Simulation summary

| Crystal | Space group | System | Functional | Result |
|---|---|---|---|---|
| Ta2Ca2O7 | C2/m | Hf dopant on a Ta site, site fraction 1/6 | r²SCAN | substitution energy 1.96 eV |
| Ti5Sb3 | - | (101)-cut slab, film thickness ~7 Å | GGA-PBEsol | work function 4.01 eV |
| AlCu4Au5 | P4/mmm | Cd dopant on an Au site (next to 2 Au and 8 Cu), site fraction 1/20 | GGA-PBEsol | substitution energy 0.04 eV |
| InCuAu3 | P21/c | (110) face, thickness t = 8.7 Å | HSE | work function 4.65 eV |